DFT results

Formula  Symmetry  Theory  Shear modulus [GPa]  Young's modulus [GPa]
Li11RhGa4  P-43m  r²SCAN  19.1  48